{"formula": "[Fe(H2O)6]3+ in water", "case": "octahedral structure, 2S + 1 = 6", "xc": "B3LYP-D4/C-PCM with 12 explicit outer waters", "mean Fe–O(water) bond distance [Å]": 2.041, "average number of hydrogen bonds donated to outer-sphere water molecules": 12, "mean count of accepted hydrogen bonds from outer-sphere water": 1.3}